First-principles data

According to HSE06, the Ga_Ta[0] defect in TaPd9Ga2 (P4/mmm) (48-atom cell) has a D(E) averaged from about 0.4 eV below to about 0.4 eV above EF of 0.283 states/eV per atom.

According to GGA-PBEsol, the Pb_Mg defect (13-fold site) in Mg2Ga (P-62m) (1 in 18) (remark: doubtful) has a D(E) averaged from about 0.4 eV below to about 0.4 eV above EF of 0.349 states/eV per atom.

At the HSE06 level, Pt8Cu (I4/mmm) shows a D(E) averaged from about 0.4 eV below to about 0.4 eV above EF of 0.754 states/eV per atom, a G_Hill of 83.67 GPa, an E_Hill of 226.9 GPa, a C11 of 388.1 GPa, a C12 of 172.6 GPa and a C13 of 224.6 GPa.

According to r²SCAN, the H_i[0] defect in MgAuIn (P-62m) (27-atom cell) has a D(E) averaged from about 0.4 eV below to about 0.4 eV above EF of 0.297 states/eV per atom.